At the TPSS level, TaNbC2 [P4/mmm] shows a mean density of states in a window of roughly ±0.2 eV centred on EF of 0.328 states/eV per atom and a mean carrier speed at the Fermi energy of 8.752 10⁵ m/s.